DFT results

Cu2STe2 in C2/m, No. 12, under biaxial strain of -3% in the (001) plane by GGA-PBEsol → volume 21.4 Å³ per atom
BaZn3Si in I4mm by r²SCAN → energy of formation -0.28 eV per atom